Computed values

compound & space group & case & functional & distance between the Mo-Mo neighbours that the load stretches most (at 12.5% tensile strain) [Å] & distance between the Mo-Mo neighbours that the load stretches most (at 15% tensile strain) [Å] \\
\hline
Mo & Im-3m & under a constant hydrostatic pressure of 8 GPa, in tension along [100], other stresses relaxed, stress and strain counted from the hydrostatic state & DFT (r2SCAN) & 3.512 & 3.590 \\